formula; case; method; remark; result
adsorbed C2H6 on the O-terminated TiN(111) surface, where O fully occupies the next N layer and every third O carries one H; coverage 1.08 per nm², intact; r2SCAN+rVV10; an idealized termination; "sum of the net atomic Bader charges over the adsorbate 0.00 e; ΔWF on adsorption 0.02 eV"
Ru(cyclo[CCHCHCHCH])Cp adsorbed on Ru(10-11); -; rev-vdW-DF2; -; "Bader net charge Q_ads -0.27 e; Δφ on adsorption at 1.59 nm² per adsorbate -0.94 eV; highest harmonic vibrational frequency of the adsorbate 3158 cm^-1"